Within hybrid DFT (HSE06), MgS2O7 (C2) is found to have a volume per atom of 14.4 A^3/atom.
Li4NbSe2Cl3 (R3m) was studied in HSE06+D3, where its volume per atom equals 15.9 A^3/atom.